Computed values

At the r2SCAN on r2SCAN+rVV10 geometries level, a Si atom (in C5H14OSbSiTe; bonded to 3 C and Te) of the adsorbed product of the step O-Sb(OEt)2* + Te(SiMe3)2 → O-Sb(OEt)(Te(SiMe3))* + SiMe3(OEt) (earlier: Sb(OEt)3 binds at O-H and loses OEt as EtOH) on α-cristobalite SiO2(101) with 4.9 single silanols per nm² (coverage 0.61 per nm²) (remark: the product may have lower forms; less sure, as electrons probably drifted into a level that the hole pulls down) shows a Bader charge of Si (with the core hole, counting its charge) of 1.36 e and an adsorbate's gain of Bader electrons with the core hole (which overstates the charge transfer) of 0.08.